First-principles data

Task: estimate the r2SCAN+rVV10 result for C11H12N2O2 (P-1).
Answer: average net Bader charge per C atom 0.18 e, average net Bader charge per H atom 0.06 e, average net Bader charge per O atom -0.98 e and average net Bader charge per N atom -0.36 e

Q: What does DFT-r2SCAN give for AlCaCu (Pbcm)?
A: The average net Bader charge per Ca atom is 1.29 e, the average net Bader charge per Cu atom is -1.61 e and the average net Bader charge per Al atom is 0.32 e.